- Au2BrCl (I-4m2): r²SCAN+D3(BJ) (remark: doubtful: it includes the strain energy of another functional's geometry) excess enthalpy over a mechanical mixture of I41/amd AuCl and I41/amd AuBr -0.166 meV/atom